Computed values

r²SCAN run on NiGa5 (I4/mcm), Au substituting for Ni, 1 in 4 (remark: doubtful) finished: substitutional energy = 0.86 eV
r²SCAN run on Hf₃TiS₈ (P2), Bi_Hf center (site 2 of 3), 1 in 6 finished: substitutional energy = 5.12 eV
PET-OMat-S+D3(BJ) (machine-learned potential) run on Zn2HgMgTe4 (No. 82), Zn-site B (site 1 of 2), 1 in 8 finished: substitutional energy = 2.50 eV
r²SCAN run on karrooite (MgTi₂O₅) (Cmcm), Te_Mg center, 1 in 6 finished: substitutional energy = 8.24 eV
HSE run on M-type YTaO₄, Te_Ta center, 1 in 4 finished: substitutional energy = 8.37 eV
r2SCAN+SOC run on Nb5Cu4Si4 (I4/m), Ag substituting for Cu, 1 in 12 finished: substitutional energy = 1.08 eV
GGA-PBEsol run on Co₃Ni (I4/mmm), Zn_Co center (site 2 of 2), 1 in 24 finished: substitutional energy = -0.07 eV
HSE run on In₂GaP₂Sb (Cm), Mg_In center (next to 3 P and 1 Sb), 1 in 12 finished: substitutional energy = -0.14 eV
HSE run on triclinic IrTe₂, As_Te center (site 3 of 5), 1 in 30 (remark: doubtful: it includes the strain energy of another functional's geometry) finished: substitutional energy = 0.41 eV
rMS-RPBEl run on GeBi₄Te₇ (P-3m1), S_Te center (site 2 of 4), 1 in 21 (remark: doubtful: it includes the strain energy of another functional's geometry) finished: substitutional energy = 0.16 eV
r²SCAN run on Ni₃Au₃Te₈ (R-3m), Bi_Au center (6-fold site), 1 in 6 finished: substitutional energy = 0.37 eV
r²SCAN run on Mg₂NiCu (Fm-3m), Au_Cu center, 1 in 8 finished: substitutional energy = -1.04 eV
optB88-vdW run on AgNCO (P2₁/m), Ni_Ag center, 1 in 8 (remark: doubtful: it includes the strain energy of another functional's geometry) finished: substitutional energy = 0.60 eV
OFR2 run on Pb₅Sn₂S₅Se₂ (Cm), Bi_Pb center (site 1 of 5), 1 in 15 (remark: doubtful: it includes the strain energy of another functional's geometry) finished: substitutional energy = 1.08 eV
r²SCAN run on CoOsF₆ (R-3), Zn_Co center, 1 in 4 (remark: doubtful: two programs disagree under PBEsol) finished: substitutional energy = -1.42 eV
HSE run on monoclinic La₂SiO₅, Hf_La center (7-fold site), 1 in 8 (remark: doubtful: two programs disagree under PBEsol) finished: substitutional energy = 2.68 eV
vdW-DF2 run on Cd₃HgSe₂Te₂ (Amm2), P_Te center, 1 in 8 (remark: doubtful: it includes the strain energy of another functional's geometry) finished: substitutional energy = 1.30 eV
HSE run on Al₄As₃Sb (Cm), Cd_Al center (site 3 of 6), 1 in 24 (remark: doubtful: it includes the strain energy of another functional's geometry) finished: substitutional energy = 1.45 eV
GGA-PBEsol run on Sc4Ir3 (R-3m), La substituting for Sc (7-fold site), 1 in 16 finished: substitutional energy = 1.20 eV
HSE run on BaLu₂O₄ (I4₁/amd), S_O center, 1 in 16 finished: substitutional energy = 2.37 eV
MACE-MPA-0 (machine-learned potential) run on Mn₃AuN (Pm-3m), C_N center, 1 in 8 (remark: not the ground state) finished: substitutional energy = 0.76 eV
GGA-PBEsol run on Ta₂Co (I4/mcm), In_Ta center, 1 in 16 finished: substitutional energy = 1.03 eV
r2SCAN+rVV10 run on Ga₂TeS (Cm), Zn_Ga center (site 1 of 6), 1 in 18 finished: substitutional energy = 0.60 eV
OFR2 run on HfZr₃CN₃ (P4mm), Pb_Zr center (next to 6 N), 1 in 12 (remark: doubtful: it includes the strain energy of another functional's geometry) finished: substitutional energy = 6.65 eV
MACE-MPA-0 (machine-learned potential) run on GaAs (P4₂/mnm), Ge_As center, 1 in 16 finished: substitutional energy = 0.77 eV
MACE-MPA-0 (machine-learned potential) run on In3Al5P8 (R3m), Ti substituting for Al (site 4 of 5), 1 in 20 finished: substitutional energy = 0.46 eV
PET-MAD-S 1.6 (machine-learned potential) run on Pd₁₂Zn₃Bi (P4/mmm), Mg_Zn center (site 2 of 2), 1 in 6 finished: substitutional energy = -0.49 eV
r2SCAN-L run on Ba₂CaTaO₆ (C2/m), K_Ca center, 1 in 4 (remark: doubtful: it includes the strain energy of another functional's geometry) finished: substitutional energy = 6.07 eV
r²SCAN run on Pb3SSe2 (P-1), As substituting for Se (site 1 of 2), 1 in 8 (remark: doubtful) finished: substitutional energy = 1.64 eV
r2SCAN+D3(BJ)-ATM run on Li₂Ti₆O₁₃ (C2/m), Sn_Ti center (site 2 of 3), 1 in 12 (remark: doubtful: it includes the strain energy of another functional's geometry) finished: substitutional energy = 5.01 eV
r²SCAN run on V2Ir9Zn (P4/mmm), Cr substituting for V, 1 in 8 finished: substitutional energy = 1.54 eV
r2SCAN+rVV10 run on Ag₅In (R3m), Mg_In center, 1 in 4 (remark: doubtful) finished: substitutional energy = -0.59 eV